Computed values

When PbBaO2S in P4/mmm (at 10 GPa) is calculated with WC, the density of states at the Fermi level is 0.251 states/eV per atom. We ran DFT (PBEsol) on WC-type HfN and found that its density of states at the Fermi level is 0.862 states/eV per atom and its mean Fermi velocity is 3.238 10⁵ m/s. When TaTi in Cmmm is calculated with r2SCAN meta-GGA, the density of states at the Fermi level is 1.684 states/eV per atom and the mean Fermi velocity is 3.670 10⁵ m/s. We ran LDA (VWN) on MnCo in P4/mmm (-3% biaxial strain in the (110) plane, other dimensions held) and found that its density of states at the Fermi level is 1.490 states/eV per atom, its mean Fermi velocity is 3.048 10⁵ m/s, its spin polarisation near the Fermi level is -0.79 % and its largest spin moment on one atom is 0.254 μB. We ran r2SCAN meta-GGA on MoTiSe2S2 in P-6m2 and found that its density of states at the Fermi level is 0.088 states/eV per atom. We ran rSCAN on CuSbH4 in Cmmm and found that its density of states at the Fermi level is 0.186 states/eV per atom. When Cd4SSe3 in P4/mmm is calculated with rVV10, the density of states at the Fermi level is 0.182 states/eV per atom. When NiAlW2 in Pmm2 (at 8 GPa) is calculated with DFT (PBEsol), the density of states at the Fermi level is 0.983 states/eV per atom and the mean Fermi velocity is 2.580 10⁵ m/s. We ran RPBE on Sn2NiCu5 in Amm2 (at 2.5 GPa) and found that its density of states at the Fermi level is 0.379 states/eV per atom. When alpha-Sn (at 4 GPa) is calculated with DFT-LDA, the density of states at the Fermi level is 0.038 states/eV per atom. When Ta2SiGe in Pmmm is calculated with PBE+SOC, the density of states at the Fermi level is 0.454 states/eV per atom and the mean Fermi velocity is 7.094 10⁵ m/s. We ran DFT-LDA on RuRh in P2/m (+2.25% biaxial strain in the (010) plane) and found that its density of states at the Fermi level is 1.177 states/eV per atom.